pyrochlore Y2Ti2O7 by DFT (r2SCAN) → first-step mass gain due to Si uptake 4.0 %
actinium titanium oxide Ac2Ti3O9 in Cmmm, orthorhombic by DFT (r2SCAN) → first-step mass gain due to Si uptake 2.7 %